Computed values

Q: What does DFT (PBE) give for a neutral F interstitial in RbKAl2F8 [Cmmm] (24-atom cell)?
A: The net spin magnetisation per cell is 1 μ_B and the largest local spin magnetic moment μ_spin is 0.599 μ_B.

Q: What does DFT (PBE) give for a barium-for-yttrium substitution (BaY) in yttrium orthoaluminate (YAlO₃) [R3̄c] (12.5% Ba) (remark: doubtful: the moment doesn't fit the electron count, so bands are partly filled on this k-mesh)?
A: The net spin magnetisation per cell is 0.779 μ_B and the largest local spin magnetic moment μ_spin is 0.093 μ_B.

Task: estimate the SCAN result for a lead-for-aluminum substitution (PbAl) (site 2 of 4) in Al₂InN₃ [P3m1] (25% Pb).
Answer: net spin magnetisation per cell 0.975 μ_B and largest local spin magnetic moment μ_spin 0.405 μ_B

Task: estimate the PBE+D3(BJ) result for Pb substituting for Sb in SbVS4 [P-6m2] (1 in 4) (remark: doubtful).
Answer: net spin magnetisation per cell 1.923 μ_B